crystal	case	method	remark	result
hydrogenated amorphous silicon nitride (SiN:H) with 20% H (modelled as Si44N62H26)	reaction Si-H + H2 → Si-H + H2 of one molecule with one Si-H bond, at one 1.45 Å bond picked as typical, with the attacked Si bonded to 1 H and 3 N, and the leaving H to 1 Si, with the molecule beside it, before it reacts	r2SCAN+rVV10	the glass is a bond-switching model	Si–H distance (attacked atom to leaving atom) 1.46 Å; distance between the attacked Si and the attacking H of the molecule 3.39 Å; H···H distance (attacking atom of the molecule to transferred atom) 0.74 Å; leaving-H to transferred-H distance 2.46 Å
amorphous hydrogenated silicon carbonitride (a-SiCN:H) containing 39 at.% hydrogen (Si₃₆N₂₂C₂₈H₅₄ model)	reaction Si-H + HBr → Si-Br + H2 of one molecule with one Si-H bond, at one 1.5 Å bond picked for a low transition state, with the attacked Si bonded to 1 H, 1 N and 2 C, and the leaving H to 1 Si, with the molecule beside it, before it reacts	r2SCAN+rVV10	the glass is a bond-switching model	Si–H distance (attacked atom to leaving atom) 1.53 Å; separation between the Si under attack and the incoming molecule's Br 3.79 Å; separation between the incoming molecule's Br and the transferred H 1.48 Å; leaving-H to transferred-H distance 1.36 Å